DFT results

HSE06 on r2SCAN geometries gives an O atom (bonded to 3 Ga; 2.60 Å from the defect) at an O vacancy holding one H (charge +1; as H on metal; the missing O was bonded to 3 Ga; nearest metals Ga at 1.6 Å, Ga at 2.0 Å, Ga at 3.0 Å, Ga at 3.1 Å and Zn at 3.3 Å) in amorphous oxide of Ga and Zn in the atomic ratio 5:1 (remark: such values missed their lab check; a learned potential made the glass; includes a lasting rearrangement of the glass) an oxygen-17 quadrupolar coupling C_Q of 4.40 MHz. LAK on r2SCAN geometries predicts that an O atom (of a hydroxyl; neighbours Ga at 1.93 Å (which has 4 O), Ga at 2.03 Å (5 O), In at 2.46 Å (6 O); H at 0.997 Å; 1.0 Å from the defect) at interstitial H (charge +1; as a hydroxyl; nearest metals Ga at 2.5 Å, In at 2.6 Å, Ga at 2.6 Å, Ga at 2.7 Å and In at 2.8 Å) in amorphous oxide of In and Ga in the atomic ratio 1:5 (remark: such values missed their lab check; a learned potential made the glass) has an oxygen-17 quadrupolar coupling C_Q of -5.04 MHz and an EFG tensor asymmetry of 0.51. HSE06 on r2SCAN geometries gives an O atom (bonded to 2 In and 1 Ga; 3.95 Å from the defect) at an O vacancy (charge +2; the missing O was bonded to 1 In and 2 Ga; nearest metals Ga at 1.9 Å, In at 2.0 Å, Ga at 2.2 Å, In at 2.9 Å and Ga at 3.6 Å) in In-Ga-Zn oxide (amorphous, 2:3:1 metal atomic ratio) (remark: such values missed their lab check; a learned potential made the glass; includes a lasting rearrangement of the glass) an oxygen-17 quadrupolar coupling C_Q of 3.18 MHz. r²SCAN gives an O atom (bonded to 1 Ga and 3 Zn; 2.46 Å from the defect) at an O vacancy (charge +2; the missing O was bonded to 1 Ga and 2 Zn; nearest metals Zn at 1.8 Å, Ga at 1.9 Å, Zn at 2.2 Å, Ga at 3.1 Å and Zn at 3.4 Å) in amorphous oxide of Ga and Zn in the atomic ratio 1:2 (remark: such values missed their lab check; a learned potential made the glass; includes a lasting rearrangement of the glass; the sign means little, as η is near 1) an oxygen-17 quadrupolar coupling C_Q of -1.80 MHz and an EFG tensor asymmetry of 0.93. HSE06 on r2SCAN geometries predicts that an O atom (bonded to 2 Ga and 1 Zn at 1.84 to 2.04 Å) in amorphous Ga-Zn oxide (Ga:Zn = 2:1) (defect-free, quenched sample 7) (remark: such values missed their lab check; a learned potential made the glass) has an oxygen-17 quadrupolar coupling C_Q of 5.45 MHz. r²SCAN gives an O atom (bonded to 1 Ga and 3 Zn at 1.90 to 2.12 Å) in amorphous In-Ga-Zn oxide (In:Ga:Zn = 1:2:1) (defect-free, quenched sample 8) (remark: such values missed their lab check; a learned potential made the glass) an oxygen-17 quadrupolar coupling C_Q of 1.80 MHz and an EFG tensor asymmetry of 0.62. HSE06 on r2SCAN geometries predicts that an O atom (bonded to 3 In and 1 Ga; 3.09 Å from the defect) at an O vacancy (charge +2; the missing O was bonded to 1 In, 1 Ga and 1 Zn; nearest metals In at 2.1 Å, Ga at 2.1 Å, Zn at 2.4 Å, In at 3.2 Å and Ga at 3.3 Å) in amorphous In-Ga-Zn oxide (In:Ga:Zn = 3:1:1) (remark: such values missed their lab check; a learned potential made the glass; the sign means little, as η is near 1) has an oxygen-17 quadrupolar coupling C_Q of 3.41 MHz. r²SCAN gives an O atom (bonded to 4 In; 3.35 Å from the defect) at an O vacancy holding one H (charge +1; as H on metal; the missing O was bonded to 3 In and 1 Ga; nearest metals Ga at 1.9 Å, In at 2.3 Å, In at 2.5 Å, In at 2.8 Å and In at 3.5 Å) in amorphous In-Ga-Zn oxide (In:Ga:Zn = 10:1:1) (remark: such values missed their lab check; a learned potential made the glass; the sign means little, as η is near 1) an oxygen-17 quadrupolar coupling C_Q of -2.58 MHz and an EFG tensor asymmetry of 0.94. HSE06 on r2SCAN geometries predicts that an O atom (neighbours Ga at 1.93 Å (which has 4 O), Zn at 2.00 Å (4 O), Zn at 2.04 Å (4 O), Ga at 2.14 Å (4 O); 2.56 Å from the defect) at an O vacancy holding one H (charge +1; as H on metal; the missing O was bonded to 3 Ga; nearest metals Ga at 1.9 Å, Ga at 2.4 Å, Ga at 2.8 Å, Zn at 2.9 Å and Zn at 3.4 Å) in amorphous oxide of Ga and Zn in the atomic ratio 1:1 (remark: such values missed their lab check; a learned potential made the glass) has an oxygen-17 quadrupolar coupling C_Q of 1.94 MHz and an EFG tensor asymmetry of 0.31. r²SCAN predicts that an O atom (bonded to 2 In and 1 Zn; 3.16 Å from the defect) at an O vacancy holding one H (charge -1; as H on metal; the missing O was bonded to 3 In and 1 Zn; nearest metals Zn at 2.1 Å, In at 2.3 Å, In at 2.5 Å, In at 2.5 Å and In at 2.8 Å) in low-density a-InGaZnO4 (ρ = 5.53 g/cm³) (remark: such values missed their lab check; a learned potential made the glass; it may ionize in a larger cell; metals trap two of the electrons, and in HSE06 such forms are almost never as stable as charge +1) has an oxygen-17 quadrupolar coupling C_Q of 5.16 MHz and an EFG tensor asymmetry of 0.63. HSE06 on r2SCAN geometries gives an O atom (bonded to 3 Ga at 1.84 to 1.93 Å) (the lower in coupling of 2 such) in Ga2O3 in the amorphous phase (quenched, defect-free, sample ID 7) (remark: such values missed their lab check; a learned potential made the glass) an oxygen-17 quadrupolar coupling C_Q of 5.50 MHz. r²SCAN gives an O atom (bonded to 3 Ga at 1.83 to 1.99 Å) in amorphous oxide of In and Ga in the atomic ratio 1:2 (quenched, defect-free, sample ID 8) (remark: such values missed their lab check; a learned potential made the glass) an oxygen-17 quadrupolar coupling C_Q of 4.77 MHz and an EFG tensor asymmetry of 0.45.